Simulation summary

Q: What does r2SCAN+rVV10//rev-vdW-DF2 give for the reaction Ru(C6H6)(chd)* → Ru(C6H6)* + chd* on Ru(10-15) precovered with 11.8 H per nm² (1.69 nm² cell, chd: 1,3-cyclohexadiene) (remark: the same calculation in rev-vdW-DF2 missed its lab check on clean surfaces' barriers; DFT didn't follow the whole path)?
A: The energy of the transition state relative to the gas-phase reactant is -2.73 eV and the energy of the transition state less that on the clean surface, both relative to the gas is 1.54 eV.

Q: What does RPBE//rev-vdW-DF2 give for the reaction Rh(acac)(cod)* → Rh(CH3C(O)CHC(CH2)O)(cod)* + H* on Rh(211) precovered with 1.1 acac per nm² (1.78 nm² cell, acac: acetylacetonate, cod: 1,5-cyclooctadiene)?
A: The energy of the transition state relative to the gas-phase reactant is 0.86 eV.

Task: estimate the optB88-vdW//rev-vdW-DF2 result for BH3* dissociation to BH2* + H* on N(CH3)2/Mo(321) with 3.6 N(CH3)2 species/nm² (periodic surface cell of 1.11 square nanometres) (remark: the same calculation in rev-vdW-DF2 missed its lab check on clean surfaces' barriers; any barrier to entering the layer is left out).
Answer: energy of the transition state relative to the gas-phase reactant -2.40 eV

Q: What does optB88-vdW//rev-vdW-DF2 give for the reaction (CH3)2NNH2* → N(CH3)2* + NH2* on Ir(111) precovered with 1.9 hfac per nm² (1.61 nm² cell, hfac: hexafluoroacetylacetonate) (remark: the same calculation in rev-vdW-DF2 missed its lab check on clean surfaces' barriers; any barrier to entering the layer is left out)?
A: The energy of the transition state relative to the gas-phase reactant is -2.02 eV.

Task: estimate the RPBE//rev-vdW-DF2 result for the reaction Al(CH3CH(CH2)CH3)3* → Al(CH3CH(CH2)CH3)2* + CH3CH(CH2)CH3* on Al-terminated θ-CuAl2(001) precovered with 2.7 (Cp) per nm² (periodic surface cell of 1.83 square nanometres) (remark: the barrier may be too high, as the path starts above the reactants' lowest state; a lower path, on which other bonds change too, may exist).
Answer: energy of the transition state relative to the gas-phase reactant 2.78 eV

Q: What does RPBE//rev-vdW-DF2 give for the reaction Ni(CH2CHCH2)(Cp)* → Ni(cyclo[CCHCHCHCH])(CH2CHCH2)* + H* on Al/Ni-terminated NiAl(110) precovered with 2.1 CH3CH(CH2)CH3 per nm² (periodic surface cell of 0.94 square nanometres)?
A: The energy of the transition state relative to the gas-phase reactant is 2.12 eV and the energy of the transition state less that on the clean surface, both relative to the gas is 0.62 eV.